CrMnCoO4 (P4122, No. 91)
functional: r2SCAN+U shifted to the HSE06 gap
ordinary refractive index at 589 nm: 2.52
refractive index along the c axis at 589 nm: 2.21

WK2Br4Cl2 (C2/m, No. 12)
functional: r2SCAN+U+rVV10 shifted to the HSE06 gap
principal refractive index at 589 nm (19° from a): 2.12
refractive index at 589 nm in a direction 24° from the b axis: 2.20
refractive index at 589 nm at 54° to the c axis: 2.23

Cr3Mg2LuS8 (R-3m, No. 166)
functional: r2SCAN shifted to the HSE06 gap
ordinary refractive index at 589 nm: 2.71
refractive index along the c axis at 589 nm: 2.63

SnGeSe4 (P-42c, No. 112)
functional: r2SCAN+rVV10 shifted to the HSE06 gap
ordinary refractive index at 589 nm: 3.05
refractive index along the c axis at 589 nm: 2.92

C10H16N10OS2 (P-1, No. 2)
functional: r2SCAN+rVV10 shifted to the HSE06 gap
refractive index at 589 nm in a direction 38° from the b axis: 1.83
principal refractive index at 589 nm (9° from a): 1.89
refractive index at 589 nm normal to the ab plane: 2.34

TiFr2F5 (Pmmm, No. 47)
functional: r2SCAN+U shifted to the HSE06 gap
refractive index n_a at 589 nm: 1.51
b-axis refractive index at 589 nm: 1.52
refractive index along the c axis at 589 nm: 1.52

SnLi2Br4 (C2/m, No. 12)
functional: r2SCAN+rVV10 shifted to the HSE06 gap
refractive index along the c axis at 589 nm: 2.10
b-axis refractive index at 589 nm: 2.21
refractive index n at 589 nm for polarisation normal to (100): 2.21

MnCuCsCl5 (C2/c, No. 15)
functional: r2SCAN+U+rVV10 shifted to the HSE06 gap
refractive index at 589 nm at 41° to the c axis: 1.00
principal refractive index at 589 nm (22° from a): 1.52
b-axis refractive index at 589 nm: 1.98

Rb3NaIrO4 (C2/c)
functional: r2SCAN shifted to the HSE06 gap
refractive index at 589 nm at 4° to the c axis: 1.76
b-axis refractive index at 589 nm: 1.97
refractive index at 589 nm nearly normal to the bc plane: 2.05

ScY2Na3Te6 (C2/m, No. 12)
functional: r2SCAN+rVV10 shifted to the HSE06 gap
refractive index at 589 nm normal to the ab plane: 2.78
b-axis refractive index at 589 nm: 3.17
refractive index n_a at 589 nm: 3.18

Ra2PoBr2 (P-3m1, No. 164)
functional: r2SCAN+rVV10 shifted to the HSE06 gap
ordinary refractive index at 589 nm: 2.21
refractive index along the c axis at 589 nm: 2.15

AuPtTeO6 (C2/c, No. 15)
functional: r2SCAN shifted to the HSE06 gap
principal refractive index at 589 nm (31° from a): 2.16
refractive index at 589 nm at 35° to the c axis: 2.14
b-axis refractive index at 589 nm: 2.45

V2TaTiO6 (P1, No. 1)
functional: r2SCAN+U shifted to the HSE06 gap
principal refractive index at 589 nm (55° from a): 2.78
refractive index at 589 nm in a direction 33° from the b axis: 2.96
refractive index at 589 nm at 39° to the c axis: 2.97

Mn2Fe3Nb(PO4)6 (R3)
functional: r2SCAN+U shifted to the HSE06 gap
ordinary refractive index at 589 nm: 1.84
refractive index along the c axis at 589 nm: 1.87

Na2Ca3Ta2O9 (R32)
functional: r2SCAN shifted to the HSE06 gap
ordinary refractive index at 589 nm: 1.85
refractive index along the c axis at 589 nm: 1.90

Ir3LaBa4O12 (C2/m, No. 12)
functional: r2SCAN shifted to the HSE06 gap
principal refractive index at 589 nm (11° from a): 1.21
b-axis refractive index at 589 nm: 1.64
refractive index at 589 nm at 11° to the c axis: 3.54